crystal	case	theory	remark	e31 piezoelectric coefficient [C/m2]	e32 piezoelectric coefficient [C/m2]	e15 piezoelectric coefficient [C/m2]	e24 piezoelectric coefficient [C/m2]
polar orthorhombic ZrO₂ (space group Pca2_1) with 3.12% of the cations replaced by V and 1.56% of the anions replaced by N	stress-free, one quasi-random Zr31VO63N cell, single domain, axis 1 the long one and 3 along the polarization as counted from fluorite	r2SCAN+rVV10	not checked against measurements	-2.09	-2.12	-0.34	0.72